First-principles data

At the HSE06 on r2SCAN geometries level, a Ga atom (bonded to 4 O; 3.06 Å from the defect) at an O vacancy (charge +2; the missing O was bonded to 1 In, 1 Ga and 1 Zn; nearest metals Zn at 2.4 Å, Ga at 2.8 Å, In at 2.9 Å, Ga at 3.1 Å and Ga at 3.2 Å) in amorphous indium gallium zinc oxide with an atomic ratio of In:Ga:Zn = 1:2:1 (remark: such values missed their lab check; a learned potential made the glass; the sign means little, as η is near 1) shows a quadrupole coupling C_Q of ⁷¹Ga of -16.7 MHz.